Calculated properties

Within hybrid DFT (HSE06), hexagonal Zr5VC2N4 (P-6m2, no. 187) is found to have an electronic DOS in a window of about ±0.4 eV centered on the Fermi energy of 0.208 states/eV per atom.

Within hybrid DFT (HSE06), trigonal W5TaN6 (P3m1, no. 156) is found to have an electronic DOS in a window of about ±0.4 eV centered on the Fermi energy of 0.550 states/eV per atom.

Within optB88-vdW, triclinic Zr3Cu2AuGa3Sn3 (P-1, no. 2) is found to have an electronic DOS in a window of about ±0.4 eV centered on the Fermi energy of 0.378 states/eV per atom.

Within r2SCAN+SOC, Hf6ScInN2 (Amm2) is found to have an electronic DOS in a window of about ±0.4 eV centered on the Fermi energy of 0.568 states/eV per atom.

orthorhombic ordered In0.5Al0.5SbP1.5As0.5 (Amm2, no. 38) was studied in HLE17, where its electronic DOS in a window of about ±0.4 eV centered on the Fermi energy equals 0.410 states/eV per atom.

trigonal Cr2MoRh9 (P-3m1, no. 164) was studied in WC, where its electronic DOS in a window of about ±0.4 eV centered on the Fermi energy equals 0.973 states/eV per atom, its spin polarization P close to the Fermi level equals 30.66 % and its maximum local spin moment equals 2.193 μB.

Within DFT-LDA, monoclinic B5N3P2 (Cm, no. 8) is found to have an electronic DOS in a window of about ±0.4 eV centered on the Fermi energy of 0.138 states/eV per atom.

Within DFT (r2SCAN), orthorhombic CaNi2P2 (Fmmm, no. 69) (on the lattice of SmNi2P2) is found to have an electronic DOS in a window of about ±0.4 eV centered on the Fermi energy of 0.512 states/eV per atom.

Within DFT (r2SCAN), tetragonal NiZnAl4 (I41/amd, no. 141) is found to have an electronic DOS in a window of about ±0.4 eV centered on the Fermi energy of 0.296 states/eV per atom.

Within DFT-LDA, orthorhombic Ge2Sn3Si2C (Amm2, no. 38) is found to have an electronic DOS in a window of about ±0.4 eV centered on the Fermi energy of 0.253 states/eV per atom and a maximum phonon frequency at Γ (simulation cell) of 507.6 cm-1.

orthorhombic ScMnNiRh (Pmmm, no. 47) was studied in optPBE-vdW, where its electronic DOS in a window of about ±0.4 eV centered on the Fermi energy equals 0.510 states/eV per atom, its spin polarization P close to the Fermi level equals -24.93 %, its maximum local spin moment equals 3.650 μB and its mixing energy relative to ScMnRh2 and ScMnNi2 in the P4/mmm structure equals -10.71 meV/atom.

monoclinic MgPb2As2 (C2/m, no. 12) was studied in hybrid DFT (HSE06), where its electronic DOS in a window of about ±0.4 eV centered on the Fermi energy equals 0.164 states/eV per atom.

Within HISS, tetragonal TaCu3Zn2 (P4/mmm, no. 123) is found to have an electronic DOS in a window of about ±0.4 eV centered on the Fermi energy of 0.317 states/eV per atom.

trigonal PtTiNb2S8 (P3m1, no. 156) (+2.4% biaxial strain in the (0001) plane, other dimensions held) was studied in GFN1-xTB (tight binding) (remark: doubtful: it relaxed to a cell whose proportions differ from the given one's by over 8%), where its electronic DOS in a window of about ±0.4 eV centered on the Fermi energy equals 1.085 states/eV per atom, its E_strained − E_unstrained equals 6.794 meV/atom and its ⟨σ_∥⟩ (tension positive) equals 2.560 GPa.

Within DFT (r2SCAN), monoclinic Cu2HgSnS2TeSe (Cm, no. 8) is found to have an electronic DOS in a window of about ±0.4 eV centered on the Fermi energy of 0.123 states/eV per atom, a maximum phonon frequency at Γ (simulation cell) of 300.0 cm-1 and a mixing energy relative to Cu2HgSnS2Se2 and Cu2HgSnS2Te2 in the Fmm2 structure of 1.487 meV/atom.

rhombohedral Cu4Ni2Sn3Sb3 (R32, no. 155) (+3% biaxial strain in the (11-20) plane) was studied in r2SCAN+SOC, where its electronic DOS in a window of about ±0.4 eV centered on the Fermi energy equals 0.399 states/eV per atom.